Calculated properties

the gas-phase oxidative addition Mo(CH2CHCH2)Cp(CO) + SiH2Cl2 → Mo(CH2CHCH2)(SiH2Cl)CpCl(CO) was studied in ωB97X-D3(BJ), where its Hirshfeld charge on the Mo in the first reactant equals 0.43 e, its Si-Cl distance (reacting bond in the second reactant) equals 2.04 Å, its Si-Cl Mayer bond order (reacting bond in the second reactant) equals 1.18 and its Hirshfeld charge on the Si in the second reactant equals 0.35 e.
Within ωB97X-D3(BJ), the addition channel of the gas-phase MoO₂Cl₂ + SiH₂Cl₂ reaction leading to MoO(SiH₂ClO)Cl₃ is found to have a Hirshfeld charge on the Mo in the first reactant of 0.89 e, a Si-Cl distance (reacting bond in the second reactant) of 2.04 Å, a Si-Cl Mayer bond order (reacting bond in the second reactant) of 1.18 and a Hirshfeld charge on the Si in the second reactant of 0.35 e.
the gas-phase addition Mo((CH3)3CN)2(N(CH3)2)2 + H2O → Mo((CH3)3CNH)((CH3)3CN)(N(CH3)2)2(OH) was studied in ωB97X-D3(BJ), where its Hirshfeld charge on the Mo in the first reactant equals 0.76 e, its H-O distance (reacting bond in the second reactant) equals 0.96 Å and its H-O Mayer bond order (reacting bond in the second reactant) equals 1.00.
Within ωB97X-D3(BJ), the gas-phase reaction MoOF4 + cyclo[NHSiH2NHSiH2] → Mo(cyclo[NSiH2NHSiH2])(OH)F4 (second reactant: a molecular model of a silazane ring of two Si; surface modeled: silicon nitride) is found to have a Hirshfeld charge on the Mo in the first reactant of 1.13 e.